RPBE//rev-vdW-DF2 gives the reaction Ni(dmap)2* → Ni(CH3N(CH3)CH2C(CH3)O)(dmap)* + H* on Ni(111) (dmap: 1-dimethylamino-2-propoxide) (remark: the reactant is unbound in this method, so this means little) an intrinsic activation energy of the surface step, from the adsorbed reactant of 0.63 eV.

r2SCAN+rVV10 gives the reaction Si-C + HBr → Si-Br + H-C of one molecule with one Si-C bond in H-free amorphous silicon oxycarbide with 9 at.% C (Si42C10O64 model) (Si–C 1.85 Å, one bond taken as typical, target Si linked to 3 O and 1 C, outgoing C linked to 4 Si at 106°/114°/122° to the bond) (remark: the glass is a bond-switching model) a ZPE correction to the energy of the unreacted molecule next to the bond (relative to the free gas and bare glass) of 0.03 eV and a ZPE-corrected minus uncorrected reaction energy (both measured from the free gas and the empty glass) of 0.16 eV.

LAK with a full core hole on r2SCAN geometries predicts that an O atom (neighbours Ga at 1.86 Å (which has 4 O), Ga at 1.91 Å (4 O), Ga at 2.06 Å (5 O); 1.6 Å from the defect) at an O vacancy (charge +2; the missing O was bonded to 2 Ga and 1 Zn; nearest metals Ga at 2.0 Å, Ga at 2.1 Å, Zn at 2.5 Å, Ga at 3.6 Å and Zn at 3.7 Å) in amorphous Ga-Zn oxide (Ga:Zn = 5:1) (1 eV broadening, energy scale calibrated to ZnO's measured peak) (remark: not checked against measurements; a learned potential made the glass) has a maximum cross-section σ_max of the 1st of 3 O K-edge absorption peaks of 1.41 Mb, a σ_abs at O K-edge peak 2 of 3 of 0.53 Mb and an absolute height of the 3rd of 3 oxygen K-edge absorption peaks of 0.49 Mb.

r2SCAN + T-matrix and Boltzmann transport predicts that Fe at the Zn position in ZnInGaO4 (R3m) (ordered configuration, +1 charge state, 5 unpaired spins, carrier scattering excluded, defect density 1e20 cm⁻³) (remark: this method missed its lab check on dopants that give free carriers; the defect's scattering is probably a little low; leaves out scattering by the defect's spin or reorientation; the real, disordered material conducts heat much less well) has an avg. phonon-defect scattering rate (ΔIFC only, f = 0.5 THz) of 0.0023 ns⁻¹, an avg. phonon-defect scattering rate (ΔIFC only, f = 1 THz) of 0.047 ns⁻¹, an avg. phonon-defect scattering rate (ΔIFC only, f = 1.5 THz) of 0.39 ns⁻¹ and an avg. phonon-defect scattering rate (ΔIFC only, f = 2 THz) of 1.3 ns⁻¹.

r2SCAN + harmonic transition-state theory predicts that interstitial N diffusion in TiSi2 (Cmcm) (along the fastest direction [001], p(N2) = 1 bar, assuming a dilute solution and no compound formation) (remark: not checked against measurements; an unconverged hop may be higher) has a log10 P (permeability in atoms/m/s, T = 100 °C) of -12.3, a log10 P (permeability in atoms/m/s, T = 400 °C) of 1.2 and a log10 P (permeability in atoms/m/s, T = 800 °C) of 7.5.

ωB97M-V//ωB97X-D3(BJ) predicts that the reaction MoH2(C5H5)2 + TiCl4 → MoHCl(C5H5)2 + TiHCl3 in the gas phase has a κ_Eck at 100 °C for the highest-lying TS of 1, a κ_Eck at 200 °C for the highest-lying TS of 1, a κ_Eck at 300 °C for the highest-lying TS of 1 and a κ_Eck at 400 °C for the highest-lying TS of 1.

r2SCAN with semicore states gives an O atom (bonded to 3 Ga at 1.85 to 2.33 Å) in In-Ga-O in the amorphous phase (In:Ga at. ratio 1:2) (pristine structure from quench run 4) (remark: such values missed their lab check; a learned potential made the glass) a C_Q(¹⁷O) of 4.09 MHz.

HISS gives Ca on Ga's site next to Cd on Ga's site in wurtzite GaN (P63mc) (net spin 0 μB at charge 0 and 1 μB at charge -1) (remark: the spin is unsure; may be a broken-symmetry spin state) a ΔQ (0/-1) of 2.11 amu^½ Å and a maximum atomic displacement between charge states 0 and -1 of 0.15 Å.

rev-vdW-DF2 gives Hf(HF)(NH)F on Hf/N-terminated HfN(100) (remark: some starts fell apart, so it may be short-lived) a shortest Hf–N bond length between adsorbate and surface of 2.08 Å, a shortest hafnium-hafnium bond from adsorbate to surface of 3.07 Å, a shortest F–Hf bond length between adsorbate and surface of 2.23 Å, a shortest N–Hf bond length between adsorbate and surface of 2.15 Å, a max. Hf-F bond length (adsorbate) of 2.34 Å and an intra-adsorbate F–H bond length of 0.98 Å.

RPBE//r2SCAN+rVV10 gives the etch step (*N)2(*NH)SiF + HF(g) → (*N)(*NH)SiF2 + *NH (HF breaking the Si-N back bond (to *N), with a neighbouring group of the surface as the proton's relay) on β-Si3N4(0001) with 6.0 OH and 6.0 NH per nm² (1.50 nm² cell) (remark: not checked against measurements; the surface is metastable, as it has a lower form) an E_ads of the reactant (negative if bound) of -0.30 eV, a ΔE (separated reactants → product) of 0.90 eV and a reaction energy from separated reactants to product at the most favorable site found of 0.12 eV.

DFT (r2SCAN) predicts that an O atom (bonded to 1 In and 3 Zn; 3.28 Å from the defect) at interstitial H (charge +1; as a hydroxyl; nearest metals Zn at 2.3 Å, Zn at 2.3 Å, Zn at 2.6 Å, Zn at 2.6 Å and Zn at 2.7 Å) in In-Zn-O in the amorphous phase (In:Zn at. ratio 1:5) (remark: not checked against measurements; a learned potential made the glass; without the cell's charged background, about 0.2 eV higher per unit of positive charge; with the core hole its sign may differ) has an O 1s binding energy shift without final-state effects, relative to the O average in the defect-free film of 0.48 eV and an initial-state O 1s core-level binding energy shift relative to the same atom in the defect-free structure of -0.13 eV.

r2SCAN ΔSCF on r2SCAN+rVV10 geometries predicts that a C atom (in C2H6N; bonded to 3 H and N; C-N 1.42 Å) of the adsorbed product of the step Hf(NMe2)4 → Hf(NMe2)3* + NMe2* on unfunctionalized (10-10) face of ZnO in the wurtzite structure (coverage = 0.75/nm2) (remark: not checked against measurements; the product may have lower forms) has a C 1s CLS referenced to C bonded to 3 H and N in free Hf(NMe2)4, average of 8 like atoms of -0.58 eV, a ΔBE_initial(C 1s) vs. C bonded to 3 H and N in gas-phase Hf(NMe2)4, 8-atom mean of 0.82 eV and a ΔE_FS(C 1s) vs. ⟨C(3 H, N)⟩ over 8 atoms in Hf(NMe2)4(g) of -1.40 eV.

DFT (r2SCAN) gives an O atom (bonded to 3 In and 1 Zn; 2.81 Å from the defect) at an O vacancy with one H 2.8 Å away (charge -1; as H on metal; the missing O was bonded to 1 In, 1 Ga and 2 Zn; the metals nearest to the vacant site are Ga at 1.5 Å, In at 1.8 Å, Zn at 2.7 Å, Zn at 2.9 Å and Zn at 3.0 Å) in amorphous In-Ga-Zn-O (In:Ga:Zn = 3:1:2) (remark: such values missed their lab check; a learned potential made the glass; it may ionize in a larger cell; metals trap two of the electrons, and in HSE06 such forms are almost never as stable as charge +1) a C_Q(¹⁷O) of -1.88 MHz and a quadrupole asymmetry parameter η of 0.56.

CCSD(T)//ωB97X-D3(BJ) predicts that the gas-phase ion-pair formation e⁻ + Ru(OMe)3 → Ru(OMe)2⁻ + OCH3⁺ (rearranged) + e⁻ (remark: not checked against measurements) has a thermodynamic energy threshold E_thr at 0 K of 8.49 eV.

DFT (r2SCAN) predicts that Fe at the Al position in rhombohedral perovskite LaAlO3 (remark: this charge state isn't settled) has a shortest Fe–O bond length, q = +1 of 1.86 Å and a magnitude of the Fe displacement from its lattice site for defect charge +1 of 0.00 Å.

rev-vdW-DF2 predicts that the reaction Ir(EtCp)(chd)* → Ir(EtCp)* + chd* on Ir(111) precovered with 5.6 CO per nm² (1.61 nm² cell, chd: 1,3-cyclohexadiene) (remark: this method missed its lab check on clean surfaces' barriers; the barrier may be too high, as the path starts above the reactants' lowest state; DFT didn't follow the whole path) has an intrinsic activation energy of the surface step, from the adsorbed reactant of 1.34 eV.